## isolated W adatom on Ta(110) whose top layer contains Zr at a fraction of 1/4
r²SCAN+rVV10 results
remark: the slab's magnetism may be an artefact; the added element's arrangement is assumed
nearest Ta neighbor distance in the transition-state geometry of the most favorable hop: 2.38 angstrom
adatom height at the transition state of the easiest hop, relative to the clean surface's outermost atom: 1.60 angstrom
Bader partial charge at the lowest-barrier hop's transition state: -0.67 e
abs(ms) of the adatom from Hirshfeld partitioning, saddle point of the lowest-barrier hop: 1.27 Bohr magnetons